DFT results

VMoN2 (P-3m1), (10-10) surface, 9.7 Å film
functional: PBE
⟨d$_{NN}$⟩: 2.042 Å
slab thickness d between the centres of the outermost atoms: 8.555 Å
shortest interatomic distance d$_{min}$: 1.955 Å

HfZr3S8 (P-3m1), sheet, 1 layer
functional: PBE+D3(BJ)
⟨d$_{NN}$⟩: 2.552 Å
height difference Δz between the highest and lowest atoms: 2.916 Å
unit-cell parameter a: 7.289 Å

face-centered cubic gold, (311)-oriented surface, 6.2 Å film
functional: PBEsol
⟨d$_{NN}$⟩: 2.775 Å
slab thickness d between the centres of the outermost atoms: 4.657 Å
shortest interatomic distance d$_{min}$: 2.767 Å

trigonal intermetallic PtNi$_2$ (P$\bar{3}$m1, #164), (10$\bar{1}$1)-oriented surface, 4.3 Å film
functional: PBEsol
⟨d$_{NN}$⟩: 2.383 Å
slab thickness d between the centres of the outermost atoms: 2.876 Å
shortest interatomic distance d$_{min}$: 2.345 Å

monoclinic NbSnS$_2$Se$_2$ (Pm, #6), isolated sheet, 1 layer
functional: PBE+D3(BJ)
⟨d$_{NN}$⟩: 2.526 Å
height difference Δz between the highest and lowest atoms: 3.034 Å
unit-cell parameter a: 3.616 Å
cell parameter along the b axis: 6.634 Å

D019 Mg$_3$Sn, (0001)-oriented surface, 5.2 Å film
functional: r2SCAN
⟨d$_{NN}$⟩: 3.133 Å
slab thickness d between the centres of the outermost atoms: 2.659 Å
shortest interatomic distance d$_{min}$: 3.129 Å

TiPtSi2 (Pmn21), (100) surface, 3.6 Å film
functional: PBE
⟨d$_{NN}$⟩: 2.402 Å
slab thickness d between the centres of the outermost atoms: 1.905 Å
shortest interatomic distance d$_{min}$: 2.360 Å

PtPdSi2 (Pmn21), (010) surface, 11.1 Å film
functional: r2SCAN
⟨d$_{NN}$⟩: 2.410 Å
slab thickness d between the centres of the outermost atoms: 10.07 Å
shortest interatomic distance d$_{min}$: 2.373 Å